First-principles data

Mg-substituted BAs (F-43m, 1.56% Mg occupancy on the B site, 5.7×10²⁰ cm⁻³), periodic array of neutral dopants, at the undoped r2SCAN lattice, no spin-orbit coupling by LAK on r2SCAN geometries (remark: the same calculation in HSE06 missed its lab check; the mass is rough, as the band is strongly mixed) => hole optical mass 0.440 m_e, intraband plasma frequency 1.34 eV